amorphous InGaZnO4 quenched at 3 K/ps, In atom (bonded to 6 O; 2.89 Å from the defect) at interstitial H (charge -1; as a hydroxyl; nearest metals In at 2.5 Å, Zn at 2.6 Å, In at 2.6 Å, Ga at 2.8 Å and Zn at 2.8 Å) | HSE06 on r2SCAN geometries (remark: such values missed their lab check, which had only other elements; a learned potential made the glass; it may ionize in a larger cell; metals trap two of the electrons, and in HSE06 such forms are almost never as stable as charge +1) | quadrupole coupling C_Q of ¹¹⁵In -162 MHz
amorphous In-Ga-Zn-O (In:Ga:Zn = 10:1:1), In atom (bonded to 6 O; 3.26 Å from the defect) at interstitial H (charge -1; as H on metal; nearest metals Zn at 1.8 Å, In at 2.0 Å, In at 2.1 Å, Zn at 3.2 Å and In at 3.3 Å) | LAK on r2SCAN geometries (remark: such values missed their lab check, which had only other elements; a learned potential made the glass; usually not the lowest form at this charge) | quadrupole coupling C_Q of ¹¹⁵In 150 MHz
amorphous In-Ga-Zn-O (In:Ga:Zn = 3:1:2), In atom (bonded to 5 O; to 6 O without the defect; 2.48 Å from the defect) at an O vacancy holding two H (charge +2; as one H on metal and a hydroxyl; the missing O was bonded to 2 In and 1 Ga; nearest metals In at 2.1 Å, In at 2.4 Å, Ga at 2.4 Å, Ga at 3.2 Å and Zn at 3.5 Å) | LAK on r2SCAN geometries (remark: such values missed their lab check, which had only other elements; a learned potential made the glass; the sign means little, as η is near 1) | quadrupole coupling C_Q of ¹¹⁵In -257 MHz
amorphous In-Ga-Zn-O (In:Ga:Zn = 2:1:1), In atom (bonded to 4 O; 3.50 Å from the defect) at interstitial H (charge -1; as H on metal; nearest metals In at 1.9 Å, In at 1.9 Å, In at 2.9 Å, Zn at 3.3 Å and Ga at 3.4 Å) | DFT-r2SCAN (remark: such values missed their lab check, which had only other elements; a learned potential made the glass; usually not the lowest form at this charge) | quadrupole coupling C_Q of ¹¹⁵In -315 MHz | field-gradient asymmetry η 0.71
amorphous In-Ga-Zn-O (In:Ga:Zn = 4:2:3), In atom (bonded to 5 O; 3.83 Å from the defect) at interstitial H (charge +1; as a hydroxyl; nearest metals Zn at 2.5 Å, In at 2.6 Å, In at 2.9 Å, In at 3.1 Å and Ga at 3.2 Å) | DFT-r2SCAN (remark: such values missed their lab check, which had only other elements; a learned potential made the glass) | quadrupole coupling C_Q of ¹¹⁵In 252 MHz | field-gradient asymmetry η 0.38
amorphous In-Ga-Zn-O (In:Ga:Zn = 3:1:1), In atom (with a share of the trapped electrons; neighbours O at 2.16, 2.17, 2.23 and 2.28 Å; nearest metal In at 2.88 Å; 1.66 Å from the defect) at an O vacancy (charge 0; the missing O was bonded to 3 In; nearest metals In at 1.7 Å, In at 1.8 Å, In at 2.2 Å, In at 3.2 Å and Ga at 3.6 Å) | LAK on r2SCAN geometries (remark: such values missed their lab check, which had only other elements; a learned potential made the glass) | quadrupole coupling C_Q of ¹¹⁵In 130 MHz | field-gradient asymmetry η 0.65
amorphous In2O3 (a-In2O3), In atom (bonded to 5 O at 2.06 to 2.22 Å) (the lower in coupling of 2 such), quenched structure 3, no defects | LAK on r2SCAN geometries (remark: such values missed their lab check, which had only other elements; a learned potential made the glass) | quadrupole coupling C_Q of ¹¹⁵In -209 MHz
In-Zn-O in the amorphous phase (In:Zn at. ratio 5:1), In atom (bonded to 5 O; to 6 O without the defect; 2.25 Å from the defect) at an O vacancy (charge +2; the missing O was bonded to 3 In; nearest metals In at 2.0 Å, In at 2.3 Å, In at 2.7 Å, In at 3.2 Å and In at 3.3 Å) | HSE06 on r2SCAN geometries (remark: such values missed their lab check, which had only other elements; a learned potential made the glass) | quadrupole coupling C_Q of ¹¹⁵In -145 MHz
In-Ga-O in the amorphous phase (In:Ga at. ratio 1:1), In atom (bonded to 6 O; 3.45 Å from the defect) at interstitial H (charge +1; as a hydroxyl; nearest metals In at 2.6 Å, Ga at 2.8 Å, In at 2.8 Å, Ga at 3.0 Å and Ga at 3.0 Å) | DFT-r2SCAN (remark: such values missed their lab check, which had only other elements; a learned potential made the glass) | quadrupole coupling C_Q of ¹¹⁵In -259 MHz | field-gradient asymmetry η 0.53
amorphous In-Ga-Zn oxide (In:Ga:Zn = 2:1:3), In atom (bonded to 5 O; 2.97 Å from the defect) at an O vacancy (charge 0; the missing O was bonded to 1 In and 2 Zn; nearest metals In at 1.2 Å, Zn at 2.3 Å, Zn at 2.4 Å, In at 3.0 Å and Zn at 3.1 Å) | DFT-r2SCAN (remark: such values missed their lab check, which had only other elements; a learned potential made the glass; includes a lasting rearrangement of the glass) | quadrupole coupling C_Q of ¹¹⁵In -255 MHz | field-gradient asymmetry η 0.44
amorphous In-Ga-Zn-O (In:Ga:Zn = 1:2:1), In atom (bonded to 6 O; 3.00 Å from the defect) at interstitial H (charge +1; as a hydroxyl; nearest metals Ga at 2.4 Å, In at 2.6 Å, In at 2.7 Å, In at 2.9 Å and In at 3.0 Å) | LAK on r2SCAN geometries (remark: such values missed their lab check, which had only other elements; a learned potential made the glass) | quadrupole coupling C_Q of ¹¹⁵In -278 MHz
In-Zn-O in the amorphous phase (In:Zn at. ratio 1:1), In atom (bonded to 5 O; 3.13 Å from the defect) at an O vacancy (charge 0; the missing O was bonded to 2 In and 1 Zn; nearest metals In at 1.7 Å, Zn at 2.0 Å, In at 2.2 Å, In at 3.1 Å and Zn at 3.8 Å) | HSE06 on r2SCAN geometries (remark: such values missed their lab check, which had only other elements; a learned potential made the glass) | quadrupole coupling C_Q of ¹¹⁵In -263 MHz
amorphous In-Ga-Zn-O (In:Ga:Zn = 1:3:2), In atom (bonded to 5 O at 2.05 to 2.35 Å), quenched structure 4, no defects | DFT-r2SCAN (remark: such values missed their lab check, which had only other elements; a learned potential made the glass) | quadrupole coupling C_Q of ¹¹⁵In 186 MHz | field-gradient asymmetry η 0.71
amorphous In-Ga-Zn-O (In:Ga:Zn = 2:1:2), In atom (bonded to 6 O; 3.63 Å from the defect) at interstitial H (charge -1; as H on metal; nearest metals Zn at 1.6 Å, Ga at 1.8 Å, In at 3.0 Å, Zn at 3.5 Å and In at 3.5 Å) | LAK on r2SCAN geometries (remark: such values missed their lab check, which had only other elements; a learned potential made the glass; usually not the lowest form at this charge; includes a lasting rearrangement of the glass; the sign means little, as η is near 1) | quadrupole coupling C_Q of ¹¹⁵In 151 MHz
amorphous In-Ga-Zn oxide (In:Ga:Zn = 5:1:3), In atom (bonded to 5 O at 2.05 to 2.27 Å), defect-free, quenched sample 1 | r2SCAN with semicore states (remark: such values missed their lab check, which had only other elements; a learned potential made the glass) | quadrupole coupling C_Q of ¹¹⁵In -351 MHz
amorphous In-Ga oxide (In:Ga = 3:1), In atom (bonded to 5 O at 2.13 to 2.24 Å), defect-free, quenched sample 4 | DFT-r2SCAN (remark: such values missed their lab check, which had only other elements; a learned potential made the glass) | quadrupole coupling C_Q of ¹¹⁵In 213 MHz | field-gradient asymmetry η 0.23